Compound; Symmetry; System; Method; Density of states within about 0.4 eV of the Fermi level [states/eV per atom]
AgCsCl3; #139; -; rev-vdW-DF2; 0.254
Sr4SbTe3; Pm-3m; Sn substituting for Sb, 1 in 4; BEEF-vdW; 0.528
LaYNi4Ga2; P-6m2; -; LDA; 0.664
InSbTe2; -; Se_Te defect (5-fold site) in a sheet, substitution level 1/16; r²SCAN; 0.282